{"compound": "Mg2ZnO3", "space_group": "P-3m1", "system": "(10-12) surface plane, atoms: as cut", "method": "r2SCAN+rVV10", "ionisation energy I at the semilocal level [eV]": 4.96, "electron affinity χ from a semilocal functional [eV]": 1.05}
{"compound": "Zn2BeTe3", "space_group": "Cc", "system": "(010) surface plane, against: water", "method": "r2SCAN+rVV10", "ionisation energy I at the semilocal level [eV]": 5.39, "electron affinity χ from a semilocal functional [eV]": 3.04}